Sr4La2Bi2Mg3NiTa4O24 (space group P-1, triclinic); r2SCAN, with HSE06's ε∞; highest zone-centre vibrational frequency including the LO shift: 802 cm^-1
MgNiScTaO6 (space group R3, rhombohedral); r2SCAN+U, with HSE06's ε∞; highest zone-centre vibrational frequency including the LO shift: 803 cm^-1